Calculated properties

[r²SCAN] GaAl3Sb4 (I-42m), Bi substituting for Sb, 1 in 20: lattice constant a = 6.175 Å, lattice constant c = 12.35 Å, mean distance from the doped site to its 4 nearest neighbours = 2.729 Å, change in volume per atom = 0.447 %
[r²SCAN] tetragonal RbKBrI (#123), iodine-site tellurium (TeI), 1 in 8: lattice constant a = 4.955 Å, lattice constant c = 7.114 Å, mean distance from the doped site to its 6 nearest neighbours = 3.540 Å, change in volume per atom = 0.279 %
[r2SCAN+D3(BJ)] Zr2Sn2PtS10 (P-3m1), In substituting for Zr, 1 in 6: lattice constant a = 3.644 Å, lattice constant c = 28.29 Å, mean distance from the doped site to its 6 nearest neighbours = 2.620 Å, change in volume per atom = -1.117 %
[r²SCAN] monoclinic Y4N2S2Se (#12): lattice constant a = 12.99 Å, lattice constant b = 3.854 Å, lattice constant c = 10.02 Å
[r²SCAN] monoclinic La2Rh2In3 (#12), indium-site gallium (GaIn) (next to 2 In, 6 La and 4 Rh), 16.7% Ga: lattice constant a = 10.34 Å, lattice constant b = 4.414 Å, lattice constant c = 7.676 Å, mean distance from the doped site to its 12 nearest neighbours = 3.094 Å, change in volume per atom = -2.358 %
[r²SCAN] Ba2H2O2ClI (P3m1): lattice constant a = 4.486 Å, lattice constant c = 11.10 Å
[r²SCAN] perovskite YTiO3 (Pnma), P substituting for O (5-fold site), 1 in 24: lattice constant a = 5.769 Å, lattice constant b = 7.662 Å, lattice constant c = 5.376 Å, mean distance from the doped site to its 2 nearest neighbours = 2.255 Å, change in volume per atom = 3.224 %
[r²SCAN] rhombohedral TiVC (#160): lattice constant a = 3.003 Å, lattice constant c = 13.86 Å, density = 5.103 g/cm³, mean distance to the nearest neighbour = 2.043 Å, shortest distance between two atoms = 2.007 Å